When a surface W atom (bonded to 10 W, and to Mo of the adsorbate; level with the adsorbate-free surface's top heavy atom) beside the adsorbed product of the step MoO2Cl2 → MoO2Cl* + Cl* on clean (110) surface of tungsten (θ = 0.88 nm⁻²) is calculated with r²SCAN on r²SCAN+rVV10 geometries (remark: the product may have lower forms), the Bader charge on W in the ground state is 0.00 e and the QTAIM charge of W in the presence of the core hole, including the hole's charge is -0.63 e.

When a selenium monovacancy neighboring a nitrogen substitutional on selenium in 2H-WSe2 (P6_3/mmc) (2H polytype, at the measured lattice, charge +1, atom: W with 1 N at 1.95 Å and 4 Se at 2.50 to 2.51 Å, 1.9 Å from the defect) is calculated with r2SCAN, the ground-state Bader charge of W is 1.31 e and the change in W Bader charge relative to the perfect crystal is 0.21 e.

We ran r2SCAN on a nitrogen substitutional on sulfur neighboring a nitrogen substitutional on sulfur in tungstenite (WS2) (P6_3/mmc) (2H polytype, at the measured lattice, charge 0, atom: W with 2 N at 2.01 Å and 4 S at 2.42 to 2.45 Å, 2.0 Å from the defect) and found that its ground-state Bader charge of W is 1.70 e and its change in W Bader charge relative to the perfect crystal is 0.32 e.